DFT results

Mo(110)/m-HfO₂(010)/Mo(110) MIM structure with 5.6 added oxygen atoms per nm², Hf atom (bonded to 6 O at 2.04 to 2.31 Å; 2.7 Å into the monoclinic HfO2(010) from the electrode's outer plane) in a stack
functional: r2SCAN ΔSCF
remark: atoms' shifts narrowly missed their lab check; one small model of the interface; a final state screened by an electron from the metal, up to 1 eV under the poorly screened one; the shift's zero is unsure by a few tenths of an eV; the frozen core made Hf's shifts 21% too large in test molecules
hafnium 4f binding energy minus its average over the monoclinic HfO₂(010) region 3 to 5.5 Å away from the metal: -0.71 eV